Sb₂Ti₃ [Pnma] / DFT (r2SCAN) / plasma frequency: 1.20 eV / rms Fermi velocity: 1.45 ×10⁵ m/s / resistivity times mean free path: 52.7 ×10⁻¹⁶ Ω m² / lowest plasma frequency: 1.15 eV / highest plasma frequency: 1.22 eV / resistivity times mean free path along best axis: 51.9 ×10⁻¹⁶ Ω m²
Al₃Au₅ [P4/mmm] / DFT (r2SCAN) / mean Bader charge (Au): -1.10 e / mean Bader charge (Al): 1.83 e
Cl₈CoMg₃ [R3̄m] / r2SCAN+U+rVV10 / electrons per atom (filled shells, Co 3d): 7.2 / band centre from the valence band top (filled shells, Co 3d): -2.82 eV / electrons per atom (filled shells, Cl 3p): 5.7 / band centre from the valence band top (filled shells, Cl 3p): -1.94 eV
Ni₃P₂Y [C2/m] / DFT (r2SCAN) / reflectance (450 nm): 41 % / reflectance (550 nm): 46 % / reflectance (633 nm): 49 % / reflectance (650 nm): 50 %
Ba8RhPd3 [C222] / DFT (r2SCAN) (remark: metallic, and in good metals electrons carry most of the heat) / bulk over shear modulus: 1.90 / longitudinal sound speed: 2.33 km/s / transverse sound speed: 1.29 km/s / mean sound speed: 1.44 km/s / Debye temperature: 121 K / minimum lattice thermal conductivity: 0.22 W/(m K)
MnGeS3 [P21/c] / r2SCAN+rVV10 / mean Bader charge (Mn): 1.24 e / mean Bader charge (Ge): 1.42 e / mean Bader charge (S): -0.89 e
O₄TiV [Cm] / hybrid DFT (HSE06) / sizes of the largest moments within atomic spheres (V): 0.75 μB
CdMg₄S₅ [P3m1] / hybrid DFT (HSE06) / calculated least direct gap: 3.22 eV / calculated band gap with spin-orbit coupling: 3.20 eV
FeIr₉Sc₂ [P4/mmm] / DFT (r2SCAN) / net magnetic moment: 0.00 μB/atom
BaYON [Pca21] / hybrid DFT (HSE06) / calculated least direct gap: 2.87 eV / calculated band gap with spin-orbit coupling: 2.79 eV
Ca₂GeN₄Sn [Pmn2₁] / DFT (r2SCAN) / formation energy: -0.61 eV/atom
Au₂SbSe [R3̄m] / DFT (r2SCAN) / nearest neighbours (Au–Se): 2.77 Å / nearest neighbours (Au–Sb): 2.81 Å
CoY₈Zn₂ [C2/m] / DFT (r2SCAN) / states at the Fermi level per eV per atom of its element (Y 4d): 0.55 / states at the Fermi level per eV per atom of its element (Co 3d): 0.25 / states at the Fermi level per eV per atom of its element (Zn 3d): 0.008
CrO₄Re [C2/m] / r2SCAN+U / mean Bader basin volume (Cr): 7.4 Å³ / mean Bader basin volume (Re): 9.9 Å³ / mean Bader basin volume (O): 11.1 Å³
As2Se3 [P21/m] / r2SCAN+rVV10 / electron mass (at 6° from the normal to the bc plane): 0.12 m_e / electron mass (along b): 0.19 m_e / electron mass (at 6° from c): 1.0 m_e; vs observed: As2Se3 (phase not stated): electron mass = 0.36 m_e
NiB [Pnma] / DFT (r2SCAN) / electrons per atom (filled shells, Ni 3d): 8.7 / band centre from the Fermi level (filled shells, Ni 3d): -2.91 eV / electrons per atom (filled shells, B 2p): 2.7 / band centre from the Fermi level (filled shells, B 2p): -5.91 eV
LiGdPdSn [F-43m] / DFT (r2SCAN) / largest spin moment within a sphere: 7.10 μB
BaGaPt₂Si [P4/nmm] / DFT (r2SCAN) / states at the Fermi level per eV per atom of its element (Ba 5d): 0.66 / states at the Fermi level per eV per atom of its element (Pt 5d): 0.34 / states at the Fermi level per eV per atom of its element (Ga 4s): 0.052 / states at the Fermi level per eV per atom of its element (Ga 4p): 0.89 / states at the Fermi level per eV per atom of its element (Si 3p): 0.57
O₇Pa₂Po [R3̄m] / DFT (r2SCAN) / calculated band gap: 3.31 eV
Al₄Au₄Ba₃ [I4̄3m] / DFT (r2SCAN) / colour CIELAB (L*): 77 / colour CIELAB (a*): -1 / colour CIELAB (b*): 3 / colour CIELAB (C*): 3
AlSc₂Zn₂ [P4/mbm] / DFT (r2SCAN) / field gradient Vzz (Sc): -3.47 ×10²¹ V/m² / field gradient's asymmetry (Sc): 0.14 / quadrupole coupling size (Sc): 18.4 MHz / highest NQR line (Sc): 3.94 MHz / field gradient Vzz (Zn): -3.52 ×10²¹ V/m² / field gradient's asymmetry (Zn): 0.73
BaPdAuIn2 [P4/nmm] / DFT (r2SCAN) / electrons per atom (filled shells, Ba 5p): 6.0 / band centre from the Fermi level (filled shells, Ba 5p): -13.74 eV / electrons per atom (filled shells, Pd 4d): 9.4 / band centre from the Fermi level (filled shells, Pd 4d): -2.90 eV / electrons per atom (filled shells, Au 5d): 9.6 / band centre from the Fermi level (filled shells, Au 5d): -4.69 eV
Cs₂SSe [P2₁/c] / r2SCAN+rVV10 / mean Bader basin volume (Cs): 39.0 Å³ / mean Bader basin volume (Se): 38.1 Å³ / mean Bader basin volume (S): 36.3 Å³
Ag₂Br₄Ge [Fdd2] / r2SCAN+rVV10 / electron mass (along c): 0.36 m_e / electron mass (along a): 0.46 m_e / electron mass (along b): 0.50 m_e
Cl₂FNp [Cm] / r2SCAN+rVV10 / volume: 23.2 Å³/atom
AlGaSb₂ [I4̄2d] / r2SCAN+rVV10 / electron mass (in the ab plane): 0.17 m_e / electron mass (along c): 0.18 m_e
CeMgPt [P-62m] / DFT (r2SCAN) / net magnetic moment: 0.40 μB/atom
o-ErMnO₃ / r2SCAN+U / shear modulus: 80.1 GPa / Young's modulus: 209 GPa / Poisson ratio: 0.31 / density: 8.07 g/cm³ / hydrostatic bulk modulus: 180 GPa / universal anisotropy index: 0.23; vs observed: ErMnO3 (hexagonal, P63cm): density = 7.282 g/cm³ (X-ray diffraction)
Ca₃NiSi₂ [Pnma] / DFT (r2SCAN) / formation energy: -0.48 eV/atom
Rb2LiDyCl6 [P21/c] / r2SCAN+rVV10 / electron density of states mass: 3.1 m_e / effective density of conduction states at 300 K: 1.4e+20 per cm³ / distance to the next conduction band: 0.00 eV / hole mass: 2.5 m_e / hole density of states mass: 7.5 m_e / effective density of valence states at 300 K: 5.2e+20 per cm³
BaMnP₂Ru [I4̄m2] / hybrid DFT (HSE06) / calculated band gap: 0.00 eV
struvite-type KMgAsO₄·6H₂O / r2SCAN with spin–orbit coupling / valence spin splitting: 2 meV / conduction spin splitting: 0.00 meV